monoclinic hafnium oxide, substitutional titanium impurity at the hafnium site complexed with an interstitial hydrogen atom, net spin moment: 1 μB for charge 0, 0 μB for charge -1, metastable defect configuration for charge 0 by r2SCAN (remark: one charge is never the lowest (negative U); one vibration describes it poorly; the host also self-traps holes; from an extrapolated curve; such barriers missed their lab check, and real ones can be far lower) → Marcus capture barrier (hole capture at charge -1) 0.02 eV
α-quartz SiO2 (P3221), Sn on Si's site next to interstitial H, net spin 0 μB at charge +1 and 1 μB at charge 0 by HSE06 (remark: other motions may carry the capture; such barriers missed their lab check, and real ones can be far lower) → Marcus capture barrier (electron capture at charge +1) 0.30 eV
zincblende gallium arsenide, arsenic-on-gallium antisite defect complexed with a gallium vacancy, overall spin moment 1 μB when the defect charge is 0, 0 μB when it is -1 by r2SCAN (remark: depends on the cell's size; such barriers missed their lab check, and real ones can be far lower) → Marcus capture barrier (electron capture at charge 0) 1.38 eV, Marcus capture barrier (hole capture at charge -1) 0.04 eV
4H-SiC (P63mc), Si on C's site next to interstitial F, on the quasi-cubic site of C, net spin 1 μB at charge +2 and 0 μB at charge +1, in a metastable form at charge +1 by HISS (remark: one charge is never the lowest (negative U); such barriers missed their lab check, and real ones can be far lower) → Marcus capture barrier (electron capture at charge +2) 1.83 eV, classical capture barrier from the configuration-coordinate curves (hole capture at charge +1) 0.02 eV, Marcus capture barrier (hole capture at charge +1) 0.03 eV
diamond cubic Si (Fd-3m), S on Si's site next to interstitial O, net spin 1 μB at charge +1 and 0 μB at charge 0, in a metastable form at charge 0 by r2SCAN (remark: such barriers missed their lab check, and real ones can be far lower) → Marcus capture barrier (electron capture at charge +1) 0.01 eV, Marcus capture barrier (hole capture at charge 0) 1.78 eV
m-zirconia, substitutional nitrogen impurity at the oxygen site, 3-fold Zr-coordinated O site, mean distance 2.09 Å, total magnetic moment 0 μB for q = +3 and 1 μB for q = +2, metastable configuration for q = +2 by DD-r2SCAN (remark: one charge is never the lowest (negative U); the spin is unsure; a lower electronic state was found; the carrier changes its orbital on the way; one vibration describes it poorly; such barriers missed their lab check, and real ones can be far lower) → Marcus capture barrier (electron capture at charge +3) 0.14 eV
beta-gallium oxide, substitutional strontium impurity at the gallium site, 6-fold O-coordinated Ga site, mean distance 2.00 Å, total magnetic moment 2 μB for q = +1 and 1 μB for q = 0, metastable configuration for q = 0 by HISS (remark: the same atoms are lower as another defect; such barriers missed their lab check, and real ones can be far lower) → Marcus capture barrier (electron capture at charge +1) 1.45 eV
wurtzite zinc oxide (P63mc, No. 186), substitutional iridium impurity at the zinc site, overall spin moment 0 μB when the defect charge is +3, 1 μB when it is +2 by r2SCAN (remark: one charge would lose its carrier to a band; such barriers missed their lab check, and real ones can be far lower) → Marcus capture barrier (electron capture at charge +3) 0.05 eV, classical capture barrier from the configuration-coordinate curves (hole capture at charge +2) 0.26 eV, Marcus capture barrier (hole capture at charge +2) 0.24 eV
wurtzite gallium nitride, substitutional germanium impurity at the gallium site complexed with a substitutional lithium impurity at the gallium site, overall spin moment 1 μB when the defect charge is 0, 0 μB when it is -1 by r2SCAN (remark: from an extrapolated curve; such barriers missed their lab check, and real ones can be far lower) → Marcus capture barrier (electron capture at charge 0) 1.25 eV, classical capture barrier from the configuration-coordinate curves (hole capture at charge -1) 0.00 eV, Marcus capture barrier (hole capture at charge -1) 0.01 eV
rutile titanium dioxide (P42/mnm, No. 136), substitutional iron impurity at the titanium site, overall spin moment 3 μB when the defect charge is +1, 4 μB when it is 0 by HSE06 (remark: one charge is never the lowest (negative U); the spin is unsure; a lower electronic state was found; depends on the cell's size; the host also self-traps holes; from an extrapolated curve; such barriers missed their lab check, and real ones can be far lower) → Marcus capture barrier (hole capture at charge 0) 0.13 eV